1. CdPb6STe6 (R3m), biaxially strained by +0.75% in the (0001) plane: GFN1-xTB (tight binding) volume per atom 29 Å^3/atom